First-principles data

Within r2SCAN+rVV10, a hydrogen interstitial (Hᵢ) in Al₂GaAs₃ (I4̄m2, #119) is found to have an interstitial hydrogen binding energy of -1.89 eV, a ΔV on adding one H atom of 12.3 Å^3 and a change in the cell's net magnetic moment due to a single hydrogen interstitial of 0.41 Bohr magnetons.
ZnSiO₄H₂ (C2, #5) was studied in HSE06, where its calculated minimum direct band gap equals 6.29 eV.
Within r2SCAN, InHg₅Ba₂ (Pmmn, #59) is found to have an atomic volume of 31 Å^3/atom.
OsSbSe (P2₁/c, #14) was studied in r2SCAN+rVV10, where its atomic volume equals 20 Å^3/atom.
The (001) surface of BaLaZr3Os2SnS (P4/nmm) was studied in r2SCAN, where its work function equals 1.7 eV.
Hf₂LuCsO₆ (R3̄, #148) was studied in r2SCAN, where its total magnetic moment per atom equals 0.0 μB/atom.
Sr24MoSi7O8 (Pm) was studied in r2SCANh, where its maximum magnetic moment on an individual atom equals 4.17 Bohr magnetons, its magnetization equals 0.00 T and its min(E_non-FM) − E_FM equals -207 meV per magnetic atom.
The neutral aluminum vacancy (V_{Al}) in Al₄Zr₆N₃ (Cmcm, #63) (Al-rich conditions) was studied in r2SCAN, where its formation energy E_f equals 0.1 eV.
Within r2SCAN, Ni₂Mg (P6₃/mmc, #194) is found to have a calculated electronic band gap of 0.0 eV.
Within r2SCAN+U, V₅CoLu₆O₂₄(010) surface (F222, #22) (on: anion) is found to have a H adsorption energy at an anion site of -2.54 eV.
Within RPBE, SnBa₈O₆(100) surface (Amm2, #38) is found to have a C adsorption energy (RPBE) of 3.46 eV.
Sr₇Si₂₁N₃₂ (Pm, #6) was studied in r2SCAN, where its atomic volume equals 12 Å^3/atom.
Hg₃Sb₄Te₄F₂₈ (P1̄, #2) was studied in r2SCAN+rVV10, where its ρ equals 5.59 g/cm³, its energy relative to the most stable decomposition products equals 48 meV atom⁻¹ and its E_coh per atom equals 3.39 eV per atom.
AlIn₇Ba₄Te₁₆ (Pm, #6) was studied in r2SCAN+rVV10, where its calculated electronic band gap equals 1.4 eV.
Li2TbYTe4 (Cm) was studied in r2SCAN+rVV10, where its bulk modulus K equals 38 GPa.
MgCaSi₂N₄ (Pc, #7) was studied in r2SCAN+rVV10, where its modulus of rigidity (G) equals 88 GPa and its modulus of elasticity equals 223 GPa.
Within r2SCAN, BeCN2 (P-3c1) is found to have a calculated electronic band gap of 2.5 eV.
Within HSE06 with independent particles, Ti₃Lu₂O₇S₂ (P2₁/m, #11) (wavelength: 420) is found to have an α at 420 nm based on the HSE06 electronic structure of 1.65 per μm and an electronic contribution to the relative permittivity from HSE06 bands at the independent-particle level of 4.71.
rock-salt LaSb(100) surface was studied in r2SCAN+D4, where its surface energy σ equals 0.6 J m⁻².
The neutral lead vacancy (V_{Pb}) in BiPb₂NaSe₄ (C2/m, #12) was studied in r2SCAN+rVV10, where its net magnetic moment of the vacancy supercell relative to the pristine supercell equals 0.00 Bohr magnetons.
HfPb₂O₄ (P4₂/mbc, #135) was studied in HSE06, where its calculated minimum direct band gap equals 3.32 eV and its calculated band gap with SOC equals 3.13 eV.
Within HSE06, MgLi₄Ge₂Se₇ (Cc, #9) is found to have a calculated electronic band gap of 2.9 eV.
The (31-2) surface of Pt3Ag2Au4 (Cm) was studied in r2SCAN+rVV10, where its surface energy σ equals 1.6 J m⁻².
Within LDA, Cd₂Hf₂N (P3̄m1, #164) is found to have a total magnetic moment per atom of 0.0 μB/atom.